Calculated properties

BLYP predicts that CuNi5 (space group P-6m2) has an electronic density of states near the Fermi level (within about 0.2 eV) of 1.646 states/eV per atom, an electron spin polarization in an energy window around E_F of -78.64 % and a max. atomic spin moment m_s of 0.643 Bohr magnetons.
HSEsol gives Ni3Sb2 (space group Ibam) (keeping the Pd3Sb2 lattice) an electronic density of states near the Fermi level (within about 0.2 eV) of 0.396 states/eV per atom.
GGA-PBEsol gives NiPt2 (space group Cmcm) an electronic density of states near the Fermi level (within about 0.2 eV) of 1.483 states/eV per atom, an electron spin polarization in an energy window around E_F of -45.20 %, an arithmetic mean of the Voigt and Reuss shear moduli of 96.16 GPa, a Hill-averaged Young's modulus of 257.0 GPa, a max. atomic spin moment m_s of 0.757 Bohr magnetons and a Poisson's ratio (Voigt–Reuss–Hill average) of 0.337.
DFT-LDA predicts that Ga6AuSr (space group P4/mmm) has an electronic density of states near the Fermi level (within about 0.2 eV) of 0.280 states/eV per atom.
LAK gives Hf3Zr3GeSi2 (space group P-62m) an electronic density of states near the Fermi level (within about 0.2 eV) of 0.439 states/eV per atom.
BLYP predicts that ScTiMn4 (space group F-43m) (spins tetrahedral) has an electronic density of states near the Fermi level (within about 0.2 eV) of 1.550 states/eV per atom and a max. atomic spin moment m_s of 0.360 Bohr magnetons.
DFT-LDA gives Pd3SeS5 (space group R3) an electronic density of states near the Fermi level (within about 0.2 eV) of 0.344 states/eV per atom.
GGA-PBEsol gives Cr2SbTe6 (space group P-31m) an electronic density of states near the Fermi level (within about 0.2 eV) of 0.524 states/eV per atom, an electron spin polarization in an energy window around E_F of -11.12 %, a max. atomic spin moment m_s of 2.631 Bohr magnetons, a MCA energy (positive for easy-axis anisotropy) of -0.076 meV atom⁻¹, a magnetocrystalline anisotropy energy density (positive for an easy axis) of -0.456 MJ/m³ and a M_orb for the most magnetic atomic species of 0.019 Bohr magnetons.
r²SCAN+rVV10 predicts that Zr4SiN5 (space group R-3m) (remark: doubtful) has an electronic density of states near the Fermi level (within about 0.2 eV) of 0.356 states/eV per atom.
PBEsol+D3(BJ) gives Ga2B2As3Sb (space group P3m1) (+2% biaxial strain in the (10-10) plane) an electronic density of states near the Fermi level (within about 0.2 eV) of 0.201 states/eV per atom.
BLYP predicts that Au4TaMg3 (space group P4/mmm) has an electronic density of states near the Fermi level (within about 0.2 eV) of 0.429 states/eV per atom.
r²SCAN predicts that Mo5Al (space group Cmmm) ((010) plane strained biaxially by -1.5%) has an electronic density of states near the Fermi level (within about 0.2 eV) of 0.731 states/eV per atom, an energy difference ΔE with respect to the unstrained lattice of 6.944 meV atom⁻¹ and a mean in-plane normal stress in the tension-positive convention of -4.879 GPa.
GGA-PBEsol gives WNbCr2N4 (space group P3m1) ((0001) plane strained biaxially by +0.8%) an electronic density of states near the Fermi level (within about 0.2 eV) of 0.427 states/eV per atom, an energy difference ΔE with respect to the unstrained lattice of 2.123 meV atom⁻¹ and a mean in-plane normal stress in the tension-positive convention of 4.080 GPa.
rVV10 gives Sn2Te3 (space group R-3m) an electronic density of states near the Fermi level (within about 0.2 eV) of 0.504 states/eV per atom.
r²SCAN predicts that GaZn2Rh (space group P21/m) ((001) plane strained biaxially by +1%) has an electronic density of states near the Fermi level (within about 0.2 eV) of 0.359 states/eV per atom, an energy difference ΔE with respect to the unstrained lattice of 1.944 meV atom⁻¹ and a mean in-plane normal stress in the tension-positive convention of 2.307 GPa.
optB86b-vdW gives SnGaIr2Fe4 (space group P-4m2) (keeping the Fe4Ir2GaGe lattice) an electronic density of states near the Fermi level (within about 0.2 eV) of 0.509 states/eV per atom, an electron spin polarization in an energy window around E_F of -29.33 % and a max. atomic spin moment m_s of 2.805 Bohr magnetons.
r²SCAN gives Hg3AgNb6 (space group Amm2) an electronic density of states near the Fermi level (within about 0.2 eV) of 0.523 states/eV per atom, an arithmetic mean of the Voigt and Reuss shear moduli of 47.09 GPa, a Hill-averaged Young's modulus of 126.3 GPa, a Poisson's ratio (Voigt–Reuss–Hill average) of 0.341, a polycrystalline longitudinal sound velocity of 4.176 km/s and a transverse wave speed c_T in a polycrystalline solid of 2.050 km/s.
WC predicts that Fe3WSi2 (space group P4/mmm) has an electronic density of states near the Fermi level (within about 0.2 eV) of 0.527 states/eV per atom.
r²SCAN predicts that AgCuCo6 (space group Pmm2) (pressurized to 10 GPa) has an electronic density of states near the Fermi level (within about 0.2 eV) of 0.658 states/eV per atom, an electron spin polarization in an energy window around E_F of -58.79 % and a max. atomic spin moment m_s of 2.000 Bohr magnetons.
r²SCAN gives SrAg6Si2 (space group P4/mmm) an electronic density of states near the Fermi level (within about 0.2 eV) of 0.279 states/eV per atom, a Hill-averaged Young's modulus of 95.45 GPa, an elastic stiffness constant C11 of 136.4 GPa, an elastic stiffness constant C12 of 45.95 GPa, an elastic stiffness constant C13 of 72.98 GPa and an elastic stiffness constant C44 of 49.00 GPa.
r²SCAN-L gives Sc2SbSe (space group R-3m) (-3.6% biaxial strain in the (11-20) plane) an electronic density of states near the Fermi level (within about 0.2 eV) of 0.497 states/eV per atom and a ⟨v_F⟩ of 4.759 10⁵ m/s.
r²SCAN+rVV10 predicts that Ni5Sc (space group P6/mmm) (shear strain of +2.25% between the [1-100] and [11-20] directions) has an electronic density of states near the Fermi level (within about 0.2 eV) of 0.727 states/eV per atom, an electron spin polarization in an energy window around E_F of -50.94 % and a max. atomic spin moment m_s of 0.474 Bohr magnetons.
r²SCAN+SOC predicts that BiVO3 (space group Pm-3m) (remark: not the ground state) has an electronic density of states near the Fermi level (within about 0.2 eV) of 0.678 states/eV per atom, a max. atomic spin moment m_s of 1.493 Bohr magnetons and a maximum on-site orbital magnetic moment (absolute value) of 0.071 Bohr magnetons.
DFT-LDA predicts that Sn4NiMn (space group P4/mmm) (remark: not the ground state) has an electronic density of states near the Fermi level (within about 0.2 eV) of 0.535 states/eV per atom, an electron spin polarization in an energy window around E_F of -2.92 % and a max. atomic spin moment m_s of 3.103 Bohr magnetons.
r²SCAN predicts that Co3Fe3Mn (space group Fmm2) (under uniaxial strain of -1.2% in the [010] direction) has an electronic density of states near the Fermi level (within about 0.2 eV) of 0.539 states/eV per atom, an electron spin polarization in an energy window around E_F of -42.48 %, a max. atomic spin moment m_s of 3.301 Bohr magnetons, an energy difference ΔE with respect to the unstrained lattice of 1.491 meV atom⁻¹ and a uniaxial tensile stress (negative in compression) of -3.454 GPa.
r²SCAN predicts that VZrBaSrO6 (space group F-43m) has an electronic density of states near the Fermi level (within about 0.2 eV) of 0.337 states/eV per atom, an electron spin polarization in an energy window around E_F of 100 % and a max. atomic spin moment m_s of 0.980 Bohr magnetons.
r²SCAN-L gives HfZrMoTe6 (space group P3m1) an electronic density of states near the Fermi level (within about 0.2 eV) of 0.405 states/eV per atom.
r²SCAN gives Fe5ZrSc4 (space group P4/mmm) an electronic density of states near the Fermi level (within about 0.2 eV) of 1.251 states/eV per atom, an electron spin polarization in an energy window around E_F of -64.42 % and a max. atomic spin moment m_s of 2.533 Bohr magnetons.
r²SCAN gives Y2SbO2 (space group I4/mmm) an electronic density of states near the Fermi level (within about 0.2 eV) of 0.128 states/eV per atom.
optPBE-vdW gives ZrRuFeSn (space group F-43m) an electronic density of states near the Fermi level (within about 0.2 eV) of 0.196 states/eV per atom, a ⟨v_F⟩ of 1.903 10⁵ m/s, an arithmetic mean of the Voigt and Reuss shear moduli of 92.23 GPa, a Hill-averaged Young's modulus of 235.8 GPa, an elastic stiffness constant C11 of 301.4 GPa and an elastic stiffness constant C12 of 114.9 GPa.
rev-vdW-DF2 predicts that Mo5AlTi (space group Fmm2) has an electronic density of states near the Fermi level (within about 0.2 eV) of 0.731 states/eV per atom.
r²SCAN gives Sc5SiTe4 (space group I4/m) an electronic density of states near the Fermi level (within about 0.2 eV) of 0.593 states/eV per atom.